First-principles data

formula; symmetry; method; electron effective mass [m_e]
HfZr₃S₈; Amm2; DFT (PBE); 0.20